Computed values

[r2SCAN ΔSCF on r2SCAN+rVV10 geometries] dried a-SiO2 with strained, exposed Si atoms and 1.4 free OH groups per nm², C atom (bonded to 3 H and C; C-C 1.48 Å) of intact adsorbed acetone, 0.69 nm⁻² coverage (remark: not checked against measurements; one small patch, and a learned potential made the glass; the surface is metastable, as it has a lower form; at best metastable, as a reacted form is lower; less sure, as electrons probably drifted into a level that the hole pulls down): core-level C 1s binding-energy shift (relative to C bonded to 3 H and C in gaseous acetone) = 1.44 eV, final-state (screening) part of the C 1s shift (relative to C bonded to 3 H and C in gaseous acetone) = -0.65 eV